Calculated properties

crystal & symmetry & method & remark & E_f [eV atom⁻¹] \\
\hline
TiVC & R3m & PBEsol & - & -0.58 \\
Hg₅S₂Se₂Te & I4̄m2 & vdW-DF3-opt2 & doubtful: it includes the strain energy of another functional's geometry & -0.13 \\
Hf₂SnS₆ & P3̄1m & r2SCAN+D3(BJ) & - & -1.40 \\
Ag4HgGe2S7 & Cc & GAM & doubtful: it includes the strain energy of another functional's geometry & -0.17 \\
Ti4FeCoIn2 & P-1 & BEEF-vdW & doubtful: it includes the strain energy of another functional's geometry & -0.20 \\
Ca3ZnAl3Sn2 & P-62m & HSE06 & doubtful: it includes the strain energy of another functional's geometry & -0.41 \\
Nb₃Se₄ & P6₃/m & PBEsol & - & -0.94 \\
FeGe3 & P-1 & PBEsol & - & -0.06 \\
Zr₂RhAu₆ & C2/m & LDA & doubtful: it includes the strain energy of another functional's geometry & -0.48 \\
ScAuAg & P4/nmm & PBEsol & - & -0.62 \\
W₅RuIr₄ & P4/mmm & PET-OMat-S (machine-learned potential) & - & -0.21 \\
BaPdGa & P63/mmc & rev-vdW-DF2 & - & -0.59 \\
TiSn₂Pt₂Se₁₀ & C2/m & optPBE-vdW & doubtful: it includes the strain energy of another functional's geometry & -0.48 \\
Cu₄Al₃GaTe₈ & C2 & SevenNet-0 (machine-learned potential) & - & -0.36 \\
Zr₃CN₂ & P6̄m2 & PBEsol & - & -1.53 \\
Sc₂ZrAl₅ & I4/mmm & SevenNet-0 (machine-learned potential) & - & -0.48 \\
Au₃Ag₂In₂ & C2/m & MACE-MPA-0 (machine-learned potential) & - & -0.10 \\
Nb₅MoSn₂ & P4̄m2 & BEEF-vdW & - & -0.15 \\
Cu₄Mg₂TiSnS₂Te₆ & Cm & r2SCAN & - & -0.55 \\
SrAuP & I4̄m2 & HSE06 & doubtful: it includes the strain energy of another functional's geometry & -0.88 \\
InGaAl₄Sb₄As₂ & Cm & GAM & - & 0.19 \\
Ti₄Ta₂C₅ & C2/m & PET-OMAD-S (machine-learned potential) & - & -0.94 \\
BaV2F12 & P1 & r2SCAN+D3(BJ) & - & -3.24 \\
Zr₅Rh₄Cu & P4/mmm & SG4 & doubtful: it includes the strain energy of another functional's geometry & -0.62 \\
Al₅P₄Sb & Cm & r2SCAN+SOC & doubtful: it includes the strain energy of another functional's geometry & -0.61 \\
Ta2Re4W & C2/m & BEEF-vdW & doubtful: it includes the strain energy of another functional's geometry & -0.09 \\
SrGeF6 & R-3m & r2SCAN & - & -3.34 \\
Ba₂Pb₂Ta₃NbO₁₂ & I4mm & BEEF-vdW & doubtful: it includes the strain energy of another functional's geometry & -2.50 \\
RbSc₅Se₈ & C2/m & PET-OMat-S (machine-learned potential) & - & -1.69 \\
Ti₂ZrMoSe₈ & C2/m & HSE06 & doubtful: it includes the strain energy of another functional's geometry & -1.11 \\
Rb2MgI4 & I4/mmm & HSE06 & - & -1.49 \\
Ti₅Mo₃ & P4/mmm & HSE06 & doubtful: it includes the strain energy of another functional's geometry & 0.00 \\